DFT results

When a Zn atom (neighbours O at 1.93, 1.96, 2.16 and 2.18 Å; H at 1.64 Å; nearest metal Zn at 2.83 Å; 1.64 Å from the defect) at interstitial H (charge 0; as H on metal; nearest metals Zn at 1.6 Å, Zn at 1.8 Å, In at 2.7 Å, Zn at 2.9 Å and Zn at 2.9 Å) in amorphous In-Zn oxide (In:Zn = 1:5) is calculated with HSE06 on r2SCAN geometries (remark: a learned potential made the glass; the structure isn't a minimum in HSE06; the isotropic part lacks core polarization; this form is never the stable one in HSE06), the ⁶⁷Zn isotropic hf coupling is -7.6 MHz, the principal ⁶⁷Zn hyperfine coupling constant of smallest magnitude is 11.2 MHz, the intermediate-magnitude principal value of the ⁶⁷Zn hyperfine tensor is -13.3 MHz and the principal ⁶⁷Zn HFCC (largest in magnitude) is -20.6 MHz.
When the gas-phase electron-impact dissociative ionization FeI(CO) + e⁻ → I⁺ + Fe(CO) + 2e⁻ is calculated with ωB97M-V//ωB97X-D3(BJ) (remark: not checked against measurements; includes a large, rough spin-orbit shift; a ground state's spin is unsure), the thermodynamic threshold (T = 0 K) is 14.06 eV.
When La-doped polar orthorhombic Hf$_{0.75}$Zr$_{0.25}$O$_{2}$ (Pca2₁) with La on 6.25% of cation sites and charge-compensating vacancies on 1.56% of O sites (mechanically free, single Hf$_{23}$Zr$_{7}$La$_{2}$O$_{63}$ SQS, monodomain, long axis as 1, polarization as 3, sign of P taken from the fluorite reference) is calculated with DFT (LDA) (remark: not checked against measurements), the d33 piezoelectric coefficient is -3.2 pm/V, the d31 piezoelectric coefficient is -1.1 pm/V, the d32 piezoelectric coefficient is -2.4 pm/V, the d15 piezoelectric coefficient is -2.0 pm/V, the d24 piezoelectric coefficient is 7.8 pm/V and the substrate-clamped piezoelectric response d33,f along c is -4.39 pm/V.
When a 3C-SiC crystal (F-43m) with 1.5×10²¹ nitrogen atoms per cubic centimeter incorporated on 3.12% of its silicon sites (neutral dopant in a 3m configuration, repeated periodically, cell clamped at the dopant-free r2SCAN lattice, SO coupling ignored) is calculated with TASK on r2SCAN geometries (remark: not checked against measurements; the valence band edge is ill-defined), the calculated average energy above E$_{v}$ of the dopant-induced gap band in the majority-spin channel is 1.09 eV, the calculated lowest energy of the dopant-induced majority-spin band in the gap, referenced to the top of the valence band is 0.83 eV, the calculated upper edge of the majority-spin impurity band in the gap, measured from the valence band maximum is 1.23 eV, the occupied fraction of the impurity-derived majority-spin gap states is 100 %, the N character of the majority-spin in-gap impurity band is 34 % and the percentage of the dopant-induced majority-spin band in the gap residing on the atoms next to nitrogen is 33 %.
We ran DFT-r2SCAN on oxygen interstitial defect in a-In-Zn-O, In/Zn = 5/1 (at a site where it rests at charge 0 as a peroxide ion, with O bonded to In at 2.19 Å, In at 2.20 Å, In at 2.64 Å, and O bonded to In at 2.13 Å, In at 2.29 Å, Fermi level at the conduction band minimum, against ½O2) (remark: a learned potential made the glass; not checked against measurements, and a related check on crystals missed; a single hole may be bound too weakly; one site in one model) and found that its E$_{f}$ (q = -1) is 0.56 eV.
When a Ga atom (bonded to 5 O; 3.93 Å from the defect) at an O vacancy holding one H (charge -1; as H on metal; the missing O was bonded to 3 In and 1 Ga; nearest metals In at 2.0 Å, Ga at 2.1 Å, In at 2.5 Å, In at 3.3 Å and In at 3.6 Å) in amorphous In-Ga-O with In:Ga = 3:1 is calculated with DFT-r2SCAN (remark: such values missed their lab check; a learned potential made the glass; it may ionize in a larger cell; metals trap two of the electrons, and in HSE06 such forms are almost never as stable as charge +1; includes a lasting rearrangement of the glass), the NQCC C_Q for Ga-71 is -8.1 MHz and the quadrupolar asymmetry is 0.70.
We ran PBE0-D3(BJ) on the gas-phase reaction BEt → B + Et (remark: not checked against measurements) and found that its bond dissociation enthalpy, ΔH_298 is 362.1 kJ mol⁻¹ and its reaction entropy at a temperature of 298 K and a pressure of 1 bar is 138 J/(mol K).
When Pt on In's site in ZnInGaO4 [R3m] (with the pure elements as reservoirs) is calculated with rev-vdW-DF2 with HSE06 band edges (remark: not checked against measurements), the defect formation energy E^f for a mid-gap Fermi level is 2.13 eV and the q minimizing the formation energy E$_{f}$(q) at E$_{F}$ = E$_{g}$/2 above the VBM is 1 e.
We ran transition-state theory on rev-vdW-DF2//r2SCAN+rVV10 on the reaction O-H* + Mo(NMe2)4 → O-Mo(NMe2)3* + HNMe2 (Mo(NMe2)4 = tetrakis(dimethylamido)molybdenum) on Co native oxide surface model: wurtzite CoO(0001), 5.7 OH/nm², all bridging (1.40 nm² supercell, gas pressure 10 Pa) (remark: this method missed its lab check on sticking probabilities; a spin crossing wasn't calculated; an electron probably moves on adsorption; includes a rearrangement of the surface; its electronic state is in doubt; this method nearly closes the oxide's gap) and found that its Arrhenius activation energy of the reaction from the adsorbed state at 250 °C is 0.95 eV and its log10 of the first-order rate constant for reaction of the adsorbed species, in s⁻¹, at 250 °C is 3.5.
We ran transition-state theory on HSE06-D3(BJ)//r2SCAN+rVV10 on the reaction PCl3 → PCl2* + Cl* (opening one of the surface's Si-Si bonds) on Si(110):H with one Si–H bond per top-layer atom (1.25 nm² supercell, gas pressure 10 Pa) (remark: r2SCAN+rVV10 missed its lab check on sticking probabilities; with estimated vibrations) and found that its log10 of the first-order rate constant for reaction of the adsorbed species, in s⁻¹, at 250 °C is -11.7.
When the gas-phase abstraction Pt(CH3)2(cod) + H → Pt(CH2)(CH3)(cod) + H2 (cod: 1,5-cyclooctadiene) is calculated with r2SCAN-D4//ωB97X-D3(BJ) (remark: the same calculation in ωB97M-V missed its lab check on activation energies), the activation enthalpy at 298 K relative to the separated reactants on the doublet surface is -7.2 kJ mol⁻¹.
When the reaction Ru(C2H5)Cp(CO)2* + O* → Ru(cyclo[CCHCHCHCH])(C2H5)(CO)2* + OH* on Ru(0001) is calculated with rev-vdW-DF2 (remark: this method missed its lab check), the activation barrier with respect to the separately adsorbed reactants is 1.16 eV.